DFT results

compound, case, method, remark, activation energy for reaction out of the adsorbed state from the Arrhenius equation at 250 °C [eV], decadic logarithm of the rate coefficient in s⁻¹ for reaction out of the adsorbed state at 250 °C, log10 of the back-reaction rate constant in s⁻¹ at 250 °C, log10 of the reaction probability at 250 °C
non-crystalline SiO2 with 4.1 surface OH groups per square nanometer, "reaction Mo(CO)6 → Mo(CO)5* + CO at a full inhibitor layer of trimethoxy(propyl)silane (bound by Si(nPr)(OMe)3 + H* → SiC5H13O2* + CH4O; 2.8 per nm²), less one molecule per cell,, supercell area 1.45 nm², p_gas = 10 Pa", transition-state theory on ωB97M-V//r2SCAN+rVV10, not checked against measurements; one patch of a glass that a learned potential made; the slab has a lower form; with estimated vibrations, 1.14, 0.7, 7.1, -9.4